First-principles data

1. hydroxylated α-cristobalite SiO2(101) (single silanols, 4.9 OH/nm²), W atom (in C10H24N3W; bonded to 3 N, and to O of the surface) of the adsorbed product of the step O-H* + W(NtBu)2(NMe2)2 → O-W(NtBu)2(NMe2)* + HNMe2, surface coverage 0.61 nm⁻²: HSE06 ΔSCF on r2SCAN+rVV10 geometries (remark: not checked against measurements; the product may have lower forms; less sure for a transition metal in a compound) core-level W 4f7/2 binding-energy shift (relative to W bonded to 4 N in gaseous W(NtBu)2(NMe2)2) 0.91 eV